When Hg3Mg3SeTe5 (P3m1) is calculated with PET-OMat-S (machine-learned potential), the lowest zone-centre optic mode frequency (negative when imaginary) is 16.34 cm⁻¹.
When Pt5Ni3 (Cmm2) is calculated with MACE-MPA-0 (machine-learned potential), the lowest zone-centre optic mode frequency (negative when imaginary) is 74.45 cm⁻¹.
We ran AM05 on hcp Cd (P63/mmc) (-4.5% biaxial strain in the (0001) plane) and found that its lowest zone-centre optic mode frequency (negative when imaginary) is 41.06 cm⁻¹.
When BaAuInAs2 (P3m1) (+3% uniaxial strain along [0001], other dimensions held) is calculated with MACE-MPA-0 (machine-learned potential), the lowest zone-centre optic mode frequency (negative when imaginary) is 43.48 cm⁻¹.
When InGaAlN3 (Cm) is calculated with PET-MAD-S 1.6 (machine-learned potential), the lowest zone-centre optic mode frequency (negative when imaginary) is 140.4 cm⁻¹.
When Mg2CdZn3O6 (Cm) (-2.25% uniaxial strain along [001], other dimensions held) is calculated with DFT-r2SCAN, the lowest zone-centre optic mode frequency (negative when imaginary) is 58.73 cm⁻¹, the mean high-frequency relative permittivity is 3.856 and the mean long-wavelength refractive index is 1.964.
We ran revPBE on Al3AsSb2 (Imm2) and found that its lowest zone-centre optic mode frequency (negative when imaginary) is 67.90 cm⁻¹.
We ran DFT (LDA) on In2AlAs2Sb (Imm2) (-1% uniaxial strain along [001]) and found that its lowest zone-centre optic mode frequency (negative when imaginary) is 46.20 cm⁻¹.
When PbCdTe2 (P3m1) is calculated with DFT-PBE, the lowest zone-centre optic mode frequency (negative when imaginary) is 13.70 cm⁻¹.
We ran PET-OMat-S (machine-learned potential) on MnNbO4 (Cmmm) (remark: not the ground state) and found that its lowest zone-centre optic mode frequency (negative when imaginary) is -61.53 cm⁻¹.
We ran PET-OMat-S (machine-learned potential) on ordered Sn0.5Ge0.25Si0.25 (Pmm2) (+2% biaxial strain in the (001) plane) and found that its lowest zone-centre optic mode frequency (negative when imaginary) is 60.00 cm⁻¹.
When Bi2Te2S (R3m) is calculated with PBE+D3(BJ), the lowest zone-centre optic mode frequency (negative when imaginary) is 41.93 cm⁻¹.